Simulation summary

Crystal  System  Functional  Partial charge of the reacting Mo atom at the transition state from Bader analysis [e]  Partial charge of the reacting Ti atom at the transition state from Bader analysis [e]  Partial charge of the reacting N atom at the transition state from Bader analysis [e]
clean molybdenum (110) surface  reaction Ti(NMe2)4 → Ti(NMe2)3* + NMe2* (Ti(NMe2)4 = tetrakis(dimethylamido)titanium), 1.12 nm² periodic slab model  r2SCAN+rVV10  0.02  1.73  -1.20